First-principles data

- OH-terminated amorphous HfO2 (6.7 OH nm⁻²), Si atom (bonded to N and 3 C) of intact adsorbed SiMe3(NMe2), adsorbed at an areal density of 0.84/nm²: PBEsol ΔSCF on r2SCAN+rVV10 geometries (remark: not checked against measurements; one small patch, and a learned potential made the glass) Si 2p3/2 binding energy minus that of Si coordinated by one N and 3 C in gas-phase N-(trimethylsilyl)dimethylamine -0.55 eV
- methylated a-SiO2 (SiOCH model) with 2.8 Si-CH3 and 1.4 OH per nm², reaction OH* + BuPO3H2 → O2P(OH)Bu* + H2O (BuPO3H2 = butylphosphonic acid), 1.45 nm² supercell: HSE06-D3(BJ)//r2SCAN+rVV10 (remark: r2SCAN+rVV10 missed its lab check on barriers; one patch of a glass that a learned potential made; the slab may have a lower form) transition-state energy relative to the adsorbed state 0.85 eV, ETS relative to the separated reactants -0.50 eV